Simulation summary

Cu on the Ni site at the (111) twin boundary in MnP-type NiSi, lowest-energy site, one solute atom per 1.14 nm² by r²SCAN => shortest Cu-Si distance from the solute 2.37 Å, shortest Cu-Ni distance from the solute 2.58 Å, Bader charge of the Cu solute -0.09 e, Voronoi volume of the Cu solute 13.4 Å³
tetragonal WSi2(110) ∥ 3C-SiC(111) (Si-terminated) coincidence interface with Cu on an Si site, most stable solute position, Γ = 1/0.71 atoms/nm², 4:9 interface supercell, twisted by 0.2°, SiC lattice strained -1.7% and -2.5% by r²SCAN (remark: an idealized interface, with no sites tried inside the SiC) => shortest Cu-Si distance from the solute 2.37 Å, shortest Cu-W distance from the solute 2.63 Å, Bader charge of the Cu solute -0.25 e, Hirshfeld magnetic moment of the Cu solute 0.00 μB, Voronoi volume of the Cu solute 14.6 Å³